First-principles data

Task: estimate the LAK on r²SCAN geometries result for an O atom (bonded to 4 In; to 3 In without the defect; 2.58 Å from the defect) at an O vacancy holding two H (charge 0; as two H on metals; the missing O was bonded to 3 In and 1 Zn; nearest metals In at 2.0 Å, In at 2.1 Å, In at 2.4 Å, Zn at 2.7 Å and In at 3.3 Å) in amorphous indium zinc oxide with an atomic In:Zn ratio of 2:1 (remark: such values missed their lab check; a learned potential made the glass).
Answer: quadrupole coupling C_Q of ¹⁷O 2.37 MHz

Q: What does PBE0-D3(BJ)/SMD//B3LYP-D4 with 12 explicit outer waters give for the aqueous half-reaction [WOCl(OH)3(H2O)]⁻ + H⁺ + e⁻ → [WCl(OH)4(H2O)]⁻ (remark: the method's mean absolute error on like measurements is 0.19 V)?
A: The standard reduction potential vs SHE is -0.74 V.

Q: What does r2SCAN give for interstitial O in amorphous In-Ga-Zn oxide (In:Ga:Zn = 1:1:2) (at a site where it rests at charge 0 as a peroxide ion, with O bonded to Ga at 1.89 Å, Ga at 1.97 Å, and O bonded to Zn at 2.10 Å, In at 2.14 Å) (remark: a learned potential made the glass; not checked against measurements, and a related check on crystals missed; the RPA puts such levels lower in energy; one site in one model; includes a lasting rearrangement of the glass)?
A: The transition level below conduction band (0/-2) is 1.07 eV.

Task: estimate the rev-vdW-DF2 result for SiH3SiH2 adsorbed on Rh(111) precovered with hexafluoroacetylacetonate at 1.3 per nm² (1.57 nm² cell, hfac: hexafluoroacetylacetonate).
Answer: shortest bond from adsorbate Si to surface Rh 2.28 Å, shortest bond from adsorbate H to surface Rh 1.62 Å, longest Si-H bond length within the adsorbate 1.88 Å and Si-Si bond length within the adsorbate 2.35 Å

Task: estimate the LAK on r²SCAN geometries result for an O atom (bonded to 1 In and 2 Ga; 3.25 Å from the defect) at an O vacancy holding one H (charge +1; as H on metal; the missing O was bonded to 2 In and 1 Ga; nearest metals Ga at 1.7 Å, In at 2.2 Å, In at 2.3 Å, In at 3.6 Å and In at 3.7 Å) in amorphous indium gallium oxide with an atomic In:Ga ratio of 1:1 (remark: such values missed their lab check; a learned potential made the glass).
Answer: quadrupole coupling C_Q of ¹⁷O 4.75 MHz

Q: What does r2SCAN give for BP (F-43m) with Be on 3.12% of the B sites (1.3×10²¹ cm⁻³) (periodic array of neutral dopants, at the undoped r2SCAN lattice, no spin-orbit coupling) (remark: the same calculation in HSE06 missed its lab check)?
A: The optical effective mass of the holes is 0.425 m_e and the unscreened plasma energy is 2.08 eV.

Q: What does PBEsol ΔSCF on r²SCAN+rVV10 geometries give for a surface Ti atom (bonded to 5 O, and to F of the adsorbate; 0.7 Å below the adsorbate-free surface's top heavy atom; one of 2 alike) beside intact adsorbed MoF6 on bare TiO2 anatase (101) surface (at a coverage of 0.86/nm²) (remark: its lab check passed, but had no case like this; its calibration, in a metal, may not carry over; at best metastable, as a reacted form is lower; less sure for a transition metal in a compound)?
A: The core-level Ti 2p3/2 binding energy (from the vacuum level of the adsorbate-free surface, calibrated to one measured line) is 462.99 eV.

Task: estimate the HSE06 result for Nb_Al in AlSb (remark: spin-orbit coupling matters here, and is left out; less sure for a partly filled d or f shell).
Answer: transition level above valence band (0/-1) 1.41 eV and transition level below conduction band (0/-1) 0.35 eV

Q: What does transition-state theory on RPBE//r²SCAN+rVV10 give for the reaction Y-O-H* + ZnEt2 → Y-O-ZnEt* + C2H6 (next cycle's ligand exchange; following O-H* + YCp3 → O-Y(C5H5)2* + CpH and then O-Y(C5H5)2* + H2O → O-Y(C5H5)(OH)* + CpH and then O-Y(C5H5)(OH)* + H2O → O-Y(OH)2* + CpH; the grafted Y is bonded to three O and one OH of the surface) on α-cristobalite SiO2(101) with 4.9 single silanols per nm² (1.63 nm² cell) (remark: r2SCAN+rVV10 missed its lab check on barriers; a surface group had already gained or lost an atom, unlike in the equation; the reference surface relaxed to a lower form; the starting fragment isn't quite the equation's)?
A: The log10 of the rate of crossing the barrier in s⁻¹ (from the gas at 1 Torr, per free site, 100 °C) is -16.5, the log10 of the rate of crossing the barrier in s⁻¹ (from the gas at 1 Torr, per free site, 200 °C) is -12.9, the log10 of the rate of crossing the barrier in s⁻¹ (from the gas at 1 Torr, per free site, 300 °C) is -10.6 and the log10 of the rate of crossing the barrier in s⁻¹ (from the gas at 1 Torr, per free site, 400 °C) is -8.9.

Q: What does TASK on r²SCAN+rVV10 geometries give for 2H-MoSe2 (space group P63/mmc) with Br replacing 1% of the Se atoms (3.2×10²⁰ cm⁻³) (periodically doped bulk layered solid, neutral dopants, cell held at the pristine r2SCAN+rVV10 size and shape, no spin-orbit interaction) (remark: not checked against measurements; its carriers are neither clearly free nor bound)?
A: The magnetic moment per dopant is 0.96 μB, the magnetic moment on Br is 0.03 μB and the magnetic moment on Br's neighbors is 0.92 μB.

Task: estimate the RPBE//rev-vdW-DF2 result for the step Si2H6* → SiH3SiH2* + H* on Cp-precovered NiSi(111) (Ni/Si termination, 1.9 Cp nm⁻²) (simulation cell of 1.54 nm² in the surface plane) (remark: getting through the layer probably has a higher barrier).
Answer: reverse activation barrier from the separately adsorbed products 1.52 eV and energy of the transition state relative to the gas-phase reactant 0.43 eV

Task: estimate the r²SCAN+rVV10 result for initially bare 4H-SiC(11-20) after adsorption of 3.7 O per nm² (lateral cell area of 1.07 nm²) (remark: a lower structure may exist; a rebuilt layer, which a real surface needn't reach).
Answer: mean Bader charge before the modification (surface Si bonded to 1 O of the added atoms) 2.79 e, mean Bader charge after the modification (surface Si bonded to 1 O of the added atoms) 2.81 e, mean length of the intact back bonds to C before the modification (surface Si bonded to 1 O of the added atoms) 1.831 Å and mean length of the intact back bonds to C after the modification (surface Si bonded to 1 O of the added atoms) 1.900 Å

Q: What does optB88-vdW//rev-vdW-DF2 give for the reaction Ru(acac)2(CO)2* → Ru(acac)(CO)2* + acac* on Al-terminated RuAl(100) (acac: acetylacetonate) (remark: the same calculation in rev-vdW-DF2 missed its lab check; the barrier may be far too high, as the path may not begin at the reactant's lowest pose)?
A: The activation barrier from the adsorbed reactant is 1.05 eV.

Q: What does RPBE//rev-vdW-DF2 give for the dissociation of adsorbed SiF2CH3 into adsorbed CH3 and SiF2 on Si-terminated ZrSi2(021) (lattice parameters c < a < b)?
A: The activation barrier from the adsorbed reactant is 1.68 eV.

Task: estimate the HSE06 ΔSCF on r²SCAN+rVV10 geometries result for an N atom (in C9H24N3Zr; bonded to 2 C and Zr; N-C 1.45 to 1.46 Å, N-Zr 2.07 Å) of the adsorbed product of the step O-H* + Zr(NEtMe)4 → O-Zr(NEtMe)3* + HNEtMe on amorphous Ta2O5 with 4.7 OH groups/nm² (at a coverage of 0.79/nm²) (remark: its lab check passed, but had no case like this; one small patch, and a learned potential made the glass; the surface is metastable, as it has a lower form; the product may have lower forms).
Answer: core-level N 1s binding energy (from the vacuum level of the adsorbate-free surface, calibrated to one measured line) 402.02 eV

Task: estimate the r2SCAN result for Pd at the bcc Mo Σ5 (310)[001] symmetric tilt GB (1 solute atom per 0.78 nm²) (remark: this method missed its lab check).
Answer: segregation energy from a substitutional site in bulk Mo (negative if bound) (most stable site) -0.82 eV